When Fe5As4 (space group I4/m) is calculated with r²SCAN, the formation energy per atom is -0.09 eV atom⁻¹.

We ran r²SCAN on Nb<sub>4</sub>Cu<sub>3</sub>O<sub>14</sub> (space group No. 14) (remark: the magnetic order is undecided) and found that its magnetization M is 0.05 Bohr magnetons per atom.

When the (10-10) surface of CdScHf2N2 (space group P63/mmc) is calculated with r²SCAN, the E<sub>surf</sub> is 1.61 J m⁻².

When Sc<sub>2</sub>Ba<sub>3</sub>Te<sub>2</sub>O<sub>12</sub> (space group No. 115) is calculated with r²SCAN, the crystallographic density D<sub>x</sub> is 5.91 g/cm³ and the cohesive energy per atom is 5.40 eV atom⁻¹.

We ran r²SCAN on a (10-17)-oriented surface of SnTe<sub>3</sub> (space group No. 166) and found that its E<sub>surf</sub> is 0.01 J m⁻².

When NbScN<sub>2</sub> (space group No. 194) is calculated with r²SCAN, the bulk modulus is 279 GPa.

When a (310)-oriented surface of Bi<sub>4</sub>Li<sub>5</sub>S<sub>9</sub> (space group No. 139) is calculated with r2SCAN+rVV10, the workfunction is 5.13 eV.

When Ir2MnGa (space group Fm-3m) is calculated with r²SCAN, the crystallographic density D<sub>x</sub> is 15.25 g/cm³, the energy above the lowest-energy combination of other phases is -20 meV atom⁻¹, the cohesive energy per atom is 5.56 eV atom⁻¹ and the N(E<sub>F</sub>) is 0.28 per eV per atom.